DFT results

When amorphous Ti36Si54O10 (a-Ti36Si54O10) (quenched from the melt) is calculated with PBEsol (remark: not fully relaxed; a learned potential made the glass), the typical distance from O to the nearest atom of the same element is 2.57 Å, the typical separation between each O atom and its closest Ti atom is 1.95 Å, the typical separation between each O atom and its closest Si atom is 2.96 Å, the typical distance from Ti to the nearest atom of the same element is 2.94 Å, the typical separation between each Ti atom and its closest Si atom is 2.54 Å and the typical distance from Si to the nearest atom of the same element is 2.41 Å.